DFT results

| formula | case | method | remark | indium-115 quadrupolar coupling C_Q [MHz] | EFG asymmetry parameter η |
|---|---|---|---|---|---|
| amorphous InGaZnO4 of low density (4.75 g/cm³) | In atom (bonded to 5 O at 2.04 to 2.24 Å), defect-free, quenched sample 8 | DFT (r2SCAN) | such values missed their lab check, which had only other elements; a learned potential made the glass | -101 | 0.54 |